[r2SCAN meta-GGA] Ge on Nb's site in amorphous NbN, mean over sites (remark: not checked against measurements; a learned potential made the glass; some hops differ from the host atom's; some hops don't start from their lowest state; sites were chosen for an easy hop of the host's atom): binding energy to a neighbouring Nb vacancy (positive if they attract) = -0.32 eV